First-principles data

* Au(111) (clean surface), ordered monolayer of the amine C12H27N (R-NH2 → RNH2*, R = dodecyl), 4.58 molecules per square nanometre, with 1 in the computational cell: rev-vdW-DF2 (remark: without the herringbone reconstruction) number of gauche defects in the tails 0 per cell, mean number of surface anchoring bonds 1 per molecule, bond distance between the adsorbate N and the surface Au 2.51 Å
* bare WC(0001), ending in W, ordered monolayer of the amine C4H11N (R-NH2 → RNH2*, R = butyl), 5.47 molecules per square nanometre, with 2 in the computational cell: rev-vdW-DF2 number of gauche defects in the tails 0 per cell, mean number of surface anchoring bonds 1 per molecule, mean bonding distance between nitrogen in the molecule and tungsten in the surface 2.34 Å
* Pd(111) (clean surface), ordered monolayer of the amine C18H39N (R-NH2 → RNH2*, R = octadecyl), 4.36 molecules per square nanometre, with 2 in the computational cell: rev-vdW-DF2 (remark: r2SCAN+rVV10's magnetism here may be an artefact) number of gauche defects in the tails 0 per cell, mean number of surface anchoring bonds 1 per molecule, mean bonding distance between nitrogen in the molecule and palladium in the surface 2.19 Å
* H-terminated Ge(111) (one H per surface Ge atom), ordered monolayer of the alkene C6H12 (Ge-H* + R-CH=CH2 → Ge-CH2CH2R*, R = butyl), 3.61 molecules per square nanometre, with 1 in the computational cell: rev-vdW-DF2 number of gauche defects in the tails 0 per cell, mean number of surface anchoring bonds 1 per molecule, bond distance between the adsorbate C and the surface Ge 2.01 Å
* Al(111) (clean surface), ordered monolayer of the amine C18H39N (R-NH2 → RNH2*, R = octadecyl), 3.63 molecules per square nanometre, with 1 in the computational cell: rev-vdW-DF2 number of gauche defects in the tails 0 per cell, mean number of surface anchoring bonds 1 per molecule, bond distance between the adsorbate N and the surface Al 2.14 Å
* Ir(111) (clean surface), ordered monolayer of the carboxylic acid C5H10O2 (R-COOH → RCOO* + ½ H2, R = butyl), 4.49 molecules per square nanometre, with 2 in the computational cell: rev-vdW-DF2 number of gauche defects in the tails 0 per cell, mean number of surface anchoring bonds 2 per molecule, mean bonding distance between oxygen in the molecule and iridium in the surface 2.12 Å
* Ta(110) (clean surface), ordered monolayer of the phosphonic acid C10H6F17O3P (R-PO(OH)2 → RPO3* + H2, R = 1H,1H,2H,2H-perfluorodecyl), 3.72 molecules per square nanometre, with 2 in the computational cell: rev-vdW-DF2 number of gauche defects in the tails 2 per cell, mean number of surface anchoring bonds 5 per molecule, mean bonding distance between oxygen in the molecule and tantalum in the surface 2.25 Å